Calculated properties

When Cd6BeS7 [R3m] is calculated with DFT (PBEsol), the volume is 23 Å³ per atom.